Q: What does AFQMC on cohesion (with the RPA's size correction) give for Ag1 S2 Sc1 (No. 5)?
A: The AFQMC atomization energy per atom is 4.62 eV atom⁻¹ and the fraction of the cohesive energy due to electron correlation is 37 %.

Q: What does AFQMC on cohesion (with the RPA's size correction) give for Pb1 Sn1 Te2 (No. 123)?
A: The AFQMC atomization energy per atom is 3.22 eV atom⁻¹ and the fraction of the cohesive energy due to electron correlation is 63 %.

Q: What does AFQMC on cohesion (with the RPA's size correction) give for B2 O3 (No. 60)?
A: The AFQMC atomization energy per atom is 6.62 eV atom⁻¹ and the fraction of the cohesive energy due to electron correlation is 27 %.
Experiment gives B2 O3 (hexagonal, P3121) a cohesive energy of 6.4718 eV per atom (0 K).

Task: estimate the AFQMC on cohesion (with the RPA's size correction) result for Be1 Ge1 Li2 O4 (No. 20).
Answer: AFQMC atomization energy per atom 5.14 eV atom⁻¹ and fraction of the cohesive energy due to electron correlation 32 %

Task: estimate the AFQMC on cohesion (with the RPA's size correction) result for Al4 Mg2 N8 Si1 Zr1 (No. 1).
Answer: AFQMC atomization energy per atom 5.67 eV atom⁻¹ and fraction of the cohesive energy due to electron correlation 36 %

Task: estimate the AFQMC on cohesion (with the RPA's size correction) result for LiBe2AlO4 (I-4).
Answer: AFQMC atomization energy per atom 5.88 eV atom⁻¹ and fraction of the cohesive energy due to electron correlation 27 %

Task: estimate the AFQMC on cohesion (with the RPA's size correction) result for Be1 Cu1 Li3 S3 (No. 8).
Answer: AFQMC atomization energy per atom 3.81 eV atom⁻¹ and fraction of the cohesive energy due to electron correlation 34 %

Task: estimate the AFQMC on cohesion (with the RPA's size correction) result for Sc2S3 (C2/m).
Answer: AFQMC atomization energy per atom 5.56 eV atom⁻¹ and fraction of the cohesive energy due to electron correlation 32 %
In the lab, Sc2S3 (Fddd) shows a cohesive energy of 5.71 eV per atom (heats of formation).

Task: estimate the AFQMC on cohesion (with the RPA's size correction) result for SrY2S4 (C2/m).
Answer: AFQMC atomization energy per atom 5.66 eV atom⁻¹ and fraction of the cohesive energy due to electron correlation 26 %

Task: estimate the AFQMC on cohesion (with the RPA's size correction) result for B1 Cs1 H4 (No. 216).
Answer: AFQMC atomization energy per atom 3.16 eV atom⁻¹ and fraction of the cohesive energy due to electron correlation 22 %

Task: estimate the AFQMC on cohesion (with the RPA's size correction) result for Ca1 Mo1 O6 Ra2 (No. 225).
Answer: AFQMC atomization energy per atom 5.66 eV atom⁻¹ and fraction of the cohesive energy due to electron correlation 46 %

Task: estimate the AFQMC on cohesion (with the RPA's size correction) result for Al1 Ga1 O3 (No. 148).
Answer: AFQMC atomization energy per atom 5.70 eV atom⁻¹ and fraction of the cohesive energy due to electron correlation 34 %

Q: What does AFQMC on cohesion (with the RPA's size correction) give for Ag2CuAsS4 (I-42m)?
A: The AFQMC atomization energy per atom is 3.22 eV atom⁻¹ and the fraction of the cohesive energy due to electron correlation is 59 %.

Q: What does AFQMC on cohesion (with the RPA's size correction) give for CaYAlO4 (I4mm)?
A: The AFQMC atomization energy per atom is 6.48 eV atom⁻¹ and the fraction of the cohesive energy due to electron correlation is 30 %.

Q: What does AFQMC on cohesion (with the RPA's size correction) give for Mg2ZnO3 (R3m)?
A: The AFQMC atomization energy per atom is 4.62 eV atom⁻¹ and the fraction of the cohesive energy due to electron correlation is 32 %.

Task: estimate the AFQMC on cohesion (with the RPA's size correction) result for α-quartz GeO₂ (No. 152).
Answer: AFQMC atomization energy per atom 4.99 eV atom⁻¹ and fraction of the cohesive energy due to electron correlation 41 %
In experiments on GeO2 (P3121), the cohesive energy is 4.9094 eV per atom (hexagonal, 0 K).

Task: estimate the AFQMC on cohesion (with the RPA's size correction) result for Be4 N3 Na1 (No. 63).
Answer: AFQMC atomization energy per atom 4.77 eV atom⁻¹ and fraction of the cohesive energy due to electron correlation 31 %

Task: estimate the AFQMC on cohesion (with the RPA's size correction) result for cubic CaTiO₃ (No. 221).
Answer: AFQMC atomization energy per atom 6.30 eV atom⁻¹ and fraction of the cohesive energy due to electron correlation 38 %

Q: What does AFQMC on cohesion (with the RPA's size correction) give for Mg1 N3 Sc1 Zr1 (No. 44)?
A: The AFQMC atomization energy per atom is 6.15 eV atom⁻¹ and the fraction of the cohesive energy due to electron correlation is 40 %.

Task: estimate the AFQMC on cohesion (with the RPA's size correction) result for B1 Cu1 S2 (No. 122).
Answer: AFQMC atomization energy per atom 4.42 eV atom⁻¹ and fraction of the cohesive energy due to electron correlation 44 %

Q: What does AFQMC on cohesion (with the RPA's size correction) give for BaCuTeF (P4/nmm)?
A: The AFQMC atomization energy per atom is 4.31 eV atom⁻¹ and the fraction of the cohesive energy due to electron correlation is 35 %.

Q: What does AFQMC on cohesion (with the RPA's size correction) give for Au2 Ba1 O2 (No. 141)?
A: The AFQMC atomization energy per atom is 4.12 eV atom⁻¹ and the fraction of the cohesive energy due to electron correlation is 54 %.

Task: estimate the AFQMC on cohesion (with the RPA's size correction) result for B2 Ge2 O7 (No. 12).
Answer: AFQMC atomization energy per atom 5.63 eV atom⁻¹ and fraction of the cohesive energy due to electron correlation 37 %

Task: estimate the AFQMC on cohesion (with the RPA's size correction) result for β-SnSe (Cmcm).
Answer: AFQMC atomization energy per atom 3.49 eV atom⁻¹ and fraction of the cohesive energy due to electron correlation 59 %
Measurements on SnSe (Pnma) find a cohesive energy of 619 kJ/mol (heats of formation).

Q: What does AFQMC on cohesion (with the RPA's size correction) give for NbSi4N7 (F-43m)?
A: The AFQMC atomization energy per atom is 6.00 eV atom⁻¹ and the fraction of the cohesive energy due to electron correlation is 42 %.

Task: estimate the AFQMC on cohesion (with the RPA's size correction) result for Be4 C1 Mg3 N2 O2 (No. 166).
Answer: AFQMC atomization energy per atom 5.04 eV atom⁻¹ and fraction of the cohesive energy due to electron correlation 30 %

Q: What does AFQMC on cohesion (with the RPA's size correction) give for Mg1 O4 Sc2 (No. 227)?
A: The AFQMC atomization energy per atom is 6.54 eV atom⁻¹ and the fraction of the cohesive energy due to electron correlation is 30 %.

Task: estimate the AFQMC on cohesion (with the RPA's size correction) result for ordered Ge₀.₅Si₀.₅ (No. 166).
Answer: AFQMC atomization energy per atom 4.39 eV atom⁻¹ and fraction of the cohesive energy due to electron correlation 42 %

Q: What does AFQMC on cohesion (with the RPA's size correction) give for AgIn2AsS2 (I-4m2)?
A: The AFQMC atomization energy per atom is 3.31 eV atom⁻¹ and the fraction of the cohesive energy due to electron correlation is 46 %.

Task: estimate the AFQMC on cohesion (with the RPA's size correction) result for defect chalcopyrite ZnGa₂Te₄.
Answer: AFQMC atomization energy per atom 2.86 eV atom⁻¹ and fraction of the cohesive energy due to electron correlation 49 %

Task: estimate the AFQMC on cohesion (with the RPA's size correction) result for Be4 Li1 N3 (No. 166).
Answer: AFQMC atomization energy per atom 4.90 eV atom⁻¹ and fraction of the cohesive energy due to electron correlation 31 %

Q: What does AFQMC on cohesion (with the RPA's size correction) give for Al1 As1 In2 Se3 (No. 8)?
A: The AFQMC atomization energy per atom is 3.48 eV atom⁻¹ and the fraction of the cohesive energy due to electron correlation is 43 %.